DFT results

The band of the O-H stretch of hydrogen-bonded OH bonded to Hf and Si (one mode per cell) at the reacting site after the step O-SiMe3* + HfCl4 → O-HfCl3* + SiMe3Cl (earlier: SiMe3(NMe2) binds at O-H and loses NMe2 as HNMe2) on low-cristobalite SiO2(101) (single-silanol coverage: 4.9 nm⁻²) (in-plane cell area of 1.6 nm²) was studied in rev-vdW-DF2 (remark: not checked against measurements; the product may have lower forms), where its infrared intensity (per cell, field normal to the surface) equals 0.4 km/mol.

Pd at the coincidence boundary between Cu (001) and TiN (001) (interfacial solute density of one atom per 0.83 nm², 13:9 surface cells in coincidence at 33.7°, TiN side strained by 1.5% and 1.5%) was studied in GGA-PBEsol (remark: the same calculation in r2SCAN missed its lab check; an idealized interface, with no sites tried inside the TiN), where its Rice-Wang change in the work of separation per solute atom (negative if embrittling) (solute on the Cu fracture surface) equals 0.31 eV.

a shorted capacitor of wurtzite AlN (0001) between Pt(111) electrodes (8 cation planes thick, fcc Pt strained to fit the film, abrupt single-domain model, with 1/3 H added for each outermost cation at its top interface, polarized away from the top interface, planes counted from the interface that the polarization points away from) was studied in r²SCAN+rVV10 (remark: not checked against measurements; an electrode reconstructed), where its mean cation Bader charge in cation plane 1 equals 2.40 e, its mean cation Bader charge in cation plane 2 equals 2.40 e, its mean cation Bader charge in cation plane 3 equals 2.40 e, its mean cation Bader charge in cation plane 4 equals 2.40 e, its mean cation Bader charge in cation plane 5 equals 2.40 e and its mean cation Bader charge in cation plane 6 equals 2.40 e.

Within RPBE-D3//r²SCAN+rVV10, GaMe3 adsorbed on GaN(0001), with three F for every four top Ga atoms (coverage 0.95 per nm², reacted: split into GaC2H6 (on F and Ga) and CH3 (on Ga), 1 Ga-C bond opened) (remark: not checked against measurements; the slab has an unscreened polarization field; other products may be lower) is found to have a reactive adsorption energy from the gas (negative if exothermic) of -2.93 eV.

Within PBE0-D3(BJ)//ωB97X-D3(BJ), the gas-phase dissociative electron attachment e⁻ + ZrPh(OMe)3 → Zr(OMe)3⁻ + Ph (remark: not checked against measurements) is found to have a thermochemical threshold energy at 0 K of 3.19 eV.

An O atom (bonded to 3 Ga at 1.87 to 1.96 Å) in amorphous oxide with a metal composition of In:Ga:Zn = 1:2:1 (no defects, quench #7) was studied in r²SCAN (remark: such values missed their lab check; a learned potential made the glass), where its quadrupole coupling C_Q of ¹⁷O equals 5.96 MHz and its field-gradient asymmetry η equals 0.04.

the rupture of the Si–N linkage upon H2F3⁻ attack on Si(NH2)F2–NHSiH3 (a molecular model of silicon nitride) in aqueous media (plus 3 explicit H2O, etchant conc. 1 M, proceeding associatively) was studied in LC-ωPBE-D3(BJ)/SMD//B3LYP-D4 (remark: this method missed its lab check; another path, with a much lower barrier, may be taken instead; ωB97M-V's Si-N barriers are far below those from measured etch rates), where its Gibbs energy barrier at 25 °C (largest rise from the reactants or any minimum reached first) equals 40.2 kJ/mol and its log10 of the Eyring rate per bond in s⁻¹ (25 °C, 1 mol/L of etchant) equals 5.7.

A Sc_Al center in alpha-Al2O3 (total spin moment of 0 μB in the 0 charge state and 1 μB in the -1 charge state) was studied in HISS (remark: such values missed their lab check), where its relaxation energy (charge 0, from the geometry of charge -1) equals 1.25 eV, its Huang Rhys factor (charge 0, from the geometry of charge -1) equals 15, its effective phonon energy (charge 0, along the 0/-1 configuration coordinate) equals 78 meV, its relaxation energy (charge -1, from the geometry of charge 0) equals 1.23 eV, its Huang Rhys factor (charge -1, from the geometry of charge 0) equals 15 and its effective phonon energy (charge -1, along the 0/-1 configuration coordinate) equals 76 meV.

Within r²SCAN+rVV10, 4H-SiC(11-20), clean before adsorbing 3.7 Br nm⁻² (surface area of 1.07 nm² per cell) (remark: this method missed its lab check on level shifts) is found to have a highest occupied level of the slab's upper half (relative to vacuum) of -6.11 eV and a lowest unoccupied level of the slab's upper half (relative to vacuum) of -5.16 eV.

An O atom (bonded to 2 In, 1 Ga and 1 Zn; 3.84 Å from the defect) at interstitial H (charge +1; as a hydroxyl; nearest metals Zn at 2.4 Å, Ga at 2.4 Å, In at 2.4 Å, Zn at 2.6 Å and In at 2.7 Å) in amorphous oxide with a metal composition of In:Ga:Zn = 2:1:3 was studied in r²SCAN (remark: not checked against measurements; a learned potential made the glass; includes a lasting rearrangement of the glass; without the cell's charged background, about 0.2 eV higher per unit of positive charge; with the core hole its sign may differ), where its initial-state O 1s binding-energy shift (relative to its element's mean in the defect-free film) equals 0.27 eV and its initial-state O 1s binding-energy shift (relative to the same atom without the defect) equals 0.19 eV.

Within ωB97M-V/SMD//B3LYP-D4, the aqueous cleavage of the Cd-S bond of Cd(OH)(H2O)2-SH (a cluster model of CdS) by H3PO4 (3 further explicit waters, etchant at 1 mol/L, direct path with no adduct) (remark: this method missed its lab check; the metal has fewer neighbors than in many solids, so may react far more easily than its film; the metal may hold too few waters; ωB97M-V's barriers on metals are below measured ones) is found to have a Gibbs energy barrier at 25 °C (largest rise from the reactants or any minimum reached first, even off the path) of 48.4 kJ/mol and a log10 of the Eyring rate per bond in s⁻¹ (25 °C, 1 mol/L of etchant) of 4.3.

Within r²SCAN+rVV10, a gain peak (mostly the antisymmetric stretch of H bonded to two Si) in the infrared difference spectrum (after less before, reacting groups only, field normal to the surface, 20 cm-1 line width) of the step Si2H6(g) → Si2H5* + H* (at the two atoms of one dimer (bare Si and bare Si)) on clean Si(001)-(2×1) surface (in-plane cell area of 2.4 nm²) (remark: not checked against measurements; the product may have lower forms) is found to have an infrared intensity gained (per cell, as that of one line of the same height) of 100 km/mol.

Within HSE06, near-interface Ge_Hf in an a-HfO2/a-SiO2 stack (0.1 Å from interface 2 in a-HfO2, coordinated by 7 O) (remark: one site in one model) is found to have a net spin moment (charge state 0) of 0.00 μB, a length of the Ge atom's shortest bond, to O (charge state 0) of 1.721 Å and an intrinsic atomic orbital (IAO) charge of the Ge atom (charge state 0) of 1.61 e.

Within GGA-PBEsol, the band of the Ga-O stretch of OH bonded to Ga and Ti (one mode per cell) at the reacting site after the step O-H* + TiCl4 → O-TiCl3* + HCl on amorphous InGaZnO4 with 6.9 OH per nm² (1.2 nm² cell) (remark: not checked against measurements; one small patch, and a learned potential made the glass; the product may have lower forms) is found to have an infrared intensity (per cell, field normal to the surface) of 9.3 km/mol.

a Wulff-shaped particle of α-PbO2-type (Pbcn) GeO2 (Δμ_H2O = -1.0 eV relative to a free H2O molecule at 0 K, bulk and surface energies only) was studied in one-shot HSE06 on r²SCAN+rVV10 orbitals and geometries (remark: the same calculation in r2SCAN+rVV10 missed its lab check; rough under about 2 nm), where its equivalent sphere diameter below which it is more stable than the rutile (P42/mnm) phase (at that phase's density) equals 1.7 nm.

Within HSE06, a nearest-neighbor Zn_Sn–Ta_Sn pair in rutile SnO2 (P4_2/mnm, tetragonal) (charge 0, spin 1/2, about Cs symmetry, nucleus: Sn with 6 O at 2.03 to 2.09 Å, 4.82 Å from the atom with the most spin, mean of 2 alike) (remark: the isotropic part lacks core polarization) is found to have an isotropic ¹¹⁹Sn hyperfine coupling a of 13.0 MHz and an axial ¹¹⁹Sn hyperfine coupling b (A∥ = a + 2b) of -0.85 MHz.

Mn substituting for Ti at the (131) twin boundary in C54 TiSi2 (solute loading 1.37 atoms nm⁻², a the shortest axis, c the longest) was studied in LDA + Landauer transport (remark: the same calculation in r2SCAN missed its lab check on pure metals' clean boundaries; what a magnetic solute adds depends strongly on the functional; the functionals differ on the solute's moment; may not be converged; its magnetic state is unsure), where its specific resistance of one spin channel alone (spin up) equals 3.90 fΩ m² and its specific resistance of one spin channel alone (spin down) equals 3.90 fΩ m².

the attack by water, facilitated by aqueous H2PO4⁻, that cleaves the Si–N linkage of a SiF3-N(SiH3)2 cluster representing silicon nitride (plus 3 explicit H2O, etchant conc. 1 M, proceeding associatively) was studied in ωB97M-V/SMD//B3LYP-D4 (remark: this method missed its lab check; another of the molecules may react from a side branch more easily; another path, with a much lower barrier, may be taken instead; ωB97M-V's Si-N barriers are far below those from measured etch rates), where its Gibbs energy barrier at 25 °C (largest rise from the reactants or any minimum reached first) equals 41.6 kJ/mol and its log10 of the Eyring rate per bond in s⁻¹ (25 °C, 1 mol/L of etchant) equals 5.5.

interstitial hydrogen in amorphous indium germanium oxide (In:Ge = 5:1) (number of atoms: 155, sample index: 1, Fermi level: CBM, reference: ½H2) was studied in r²SCAN (remark: a learned potential made the glass; not checked against measurements), where its formation energy at the most stable site (charge +1) equals -1.20 eV and its formation energy at the most stable site (charge -1, counting only the hydride at -1) equals 1.42 eV.

Within HSE06, substitutional N on the O site plus added H near the a-SiO2/a-InGaZnO4 heterointerface (interface model 2) (depth in a-InGaZnO4 = 3.5 Å, relative to interface 2) (remark: one site in one model; the passivant doesn't stay bonded at the defect; its depth differs with its charge) is found to have a net spin moment (charge state +3) of 1 μB and a largest Hirshfeld spin of one atom, on N (charge state +3) of 0.61 μB.

Within ωB97M-V//r²SCAN+rVV10, the reaction Zr(acac)3* + F* → Zr vacancy + ZrF(acac)3(g) at a top Zr atom (originally bonded to 6 F; already out on the surface, 6.4 Å from its lattice site) on fluorinated m-ZrO2(-111), F areal density 18.0 × 10¹⁴ cm⁻² (restructured surface, 1.33 nm² supercell) (remark: not checked against measurements; crowded by its periodic images; the surface has many rebuilt forms, and lower ones may exist; the surface is metastable, as it has a lower form) is found to have a desorption energy of the etch product of 4.17 eV.

Within HSE06 on r²SCAN geometries, hexagonal BeO (P6_3mc, hexagonal) (wurtzite phase, under pure shear stress on the (0001) plane in the [1-100] direction) (remark: on a coarse k-mesh that may miss the band edges) is found to have a band gap (at r2SCAN's highest stress) of 8.33 eV.

a single In adatom at a close-packed step of fcc Co(100) was studied in RPBE, where its energy at the step's foot relative to the terrace equals -0.338 eV.

Within PBE0-D3(BJ) on r²SCAN+rVV10 geometries, the reaction Te-O + H2O → Te-OH + H-O of one molecule with one Te-O bond in amorphous phase of TeO2 (one typical bond, r = 2.02 Å, θ(Te–O–Te) = 119°, nearest neighbors of attacked Te: 4 O, of leaving O: 2 Te) (remark: the same calculation in r2SCAN+rVV10 missed its lab check on reaction energies; a learned potential made the glass; the attacked bond doesn't fully break) is found to have a reaction energy (from the free gas and the empty glass, negative if favourable) of 0.38 eV.